DFT results

BaFNaSe [P4/nmm, no. 129], start: HSE06 / derived from G₀W₀@HSE06 / G0W0 correction to the HSE06 band gap: 1.26 eV
KBa2Nb3O10 [Amm2] / r²SCAN / formation energy: -3.04 eV/atom
Hg2O [P-1] / r2SCAN+rVV10 / bulk elastic modulus: 48 GPa
P4TeS4 [P1] / r2SCAN+D4 / theoretical electronic band gap: 1.77 eV
Ba2F12Rb2V3 [R-3, no. 148] / r2SCAN+rVV10 (remark: the magnetic order is undecided) / net magnetic moment μ: 0.16 μB/atom
AgBaF6 [C2/m, no. 12] / r²SCAN / largest local moment: 0.38 μ_B / magnetisation μ_0M: 0.00 T / min(E_non-FM) − E_FM: -9 meV per magnetic atom
K8Ni2O16W3 [C2, no. 5] / r2SCAN+U / formation energy: -1.97 eV/atom
C3I3O3Os [P-1, no. 2], species: CO, start: crystal / r2SCAN+D3 / relative mass loss Δm/m_0 for the first CO release step: 12.8 %